transition-state theory on r2SCAN+rVV10 predicts that the reaction O-H* + HfCl4 → O-HfCl3* + HCl at a full inhibitor layer of butanoic acid (bound by nPrCOOH + OH* → C4H7O2* + H2O; 3.4 per nm²), less one molecule per cell, on amorphous SiO2 film surface with an areal OH density of 4.1/nm² (1.45 nm² cell, gas at 10 Pa) (remark: not checked against measurements; one patch of a glass that a learned potential made; the separated products may be too high; the slab has a lower form; with estimated vibrations) has a Arrhenius activation energy of desorption of the gaseous product (250 °C) of 0.52 eV, a log10 of the prefactor of desorption of the gaseous product in s⁻¹ (250 °C) of 15.6 and a log10 of the rate constant of desorption of the gaseous product in s⁻¹ (250 °C) of 10.6.
transition-state theory on HSE06-D3(BJ)//r2SCAN+rVV10 predicts that the reaction O-H* + Hf(NEtMe)4 → O-Hf(NEtMe)3* + HNEtMe (Hf(NEtMe)4 = tetrakis(ethylmethylamido)hafnium) at a full inhibitor layer of bis(dimethylamino)dimethylsilane (bound by SiMe2(NMe2)2 + H* → SiC4H12N* + C2H7N; 1.7 per nm²) on amorphous HfO2 with 6.7 OH per nm² (1.19 nm² cell, gas at 10 Pa) (remark: not checked against measurements; a surface atom is drawn up, over an unknown barrier; one patch of a glass that a learned potential made; with estimated vibrations) has a Arrhenius activation energy of desorption of the gaseous product (250 °C) of 0.24 eV and a log10 of the rate constant of desorption of the gaseous product in s⁻¹ (250 °C) of 12.6.
transition-state theory on optB88-vdW//r2SCAN+rVV10 predicts that the reaction N-H* + TaCl5 → N-TaCl4* + HCl on amorphous Si3N4, surface groups: 4.3 NH2/nm² + 4.3 NH/nm² (1.16 nm² cell, gas at 10 Pa) (remark: not checked against measurements; its edge-sharing tetrahedra may be unusually reactive; one patch of a glass that a learned potential made; the adsorbed by-product has given its proton to another atom; the slab has a lower form) has a Arrhenius activation energy of desorption of the gaseous product (250 °C) of 0.70 eV and a log10 of the rate constant of desorption of the gaseous product in s⁻¹ (250 °C) of 9.4.
transition-state theory on optB88-vdW//r2SCAN+rVV10 predicts that the reaction O-H* + Hf(MeCp)2Me2 → O-Hf(MeCp)2Me* + CH4 (Hf(MeCp)2Me2 = dimethylbis(methylcyclopentadienyl)hafnium) on amorphous Al2O3 film surface with an areal OH density of 7.2/nm² (2.22 nm² cell, gas at 10 Pa) (remark: not checked against measurements; one patch of a glass that a learned potential made; the slab has a lower form) has a Arrhenius activation energy of desorption of the gaseous product (250 °C) of 0.18 eV and a log10 of the rate constant of desorption of the gaseous product in s⁻¹ (250 °C) of 11.9.